formula, symmetry, system, functional, remark, result
hexagonal SrNi2Ge, "P63/mmc, No. 194", -, DFT (PBEsol), -, formation energy from the elements -0.43 eV per atom
rhombohedral Ba4HfTi3O12, "R3m, No. 160", -, r2SCAN meta-GGA, -, low-frequency dielectric constant 35.2
cubic Ta2O3F3, "I213, No. 199", -, DFT (PBEsol), -, total magnetic moment per atom 0.00 μB per atom
KFeO2, Pna21, -, r2SCAN+U, without LO-TO splitting, highest optical phonon frequency at Γ 762 cm⁻¹
tetragonal Ti9Sn4O26, "I41/amd, No. 141", (001) surface, r2SCAN meta-GGA, -, surface energy 1.21 J/m^2
hexagonal CsCdAs, "P63/mmc, No. 194", -, "r2SCAN+rVV10 with independent particles and HSE06's gap, at long wavelengths", -, IPA birefringence Δn(0) in the static limit 1.288; n(0) (IPA) 3.20
B25C6N25, Pm, -, rev-vdW-DF2, -, total magnetic moment per atom 0.00 μB per atom
tetragonal NbBO4, "I41/amd, No. 141", -, r2SCAN+rVV10, -, dn_avg/dP -1.55 10⁻³ per GPa; maximum stress-optic coefficient 7.81 per TPa; maximum acousto-optic figure of merit M2 for longitudinal waves 0.84 10⁻¹⁵ s³/kg; maximum n⁷p²/(ρv) for Brillouin scattering 127 10⁻⁹ m² s/kg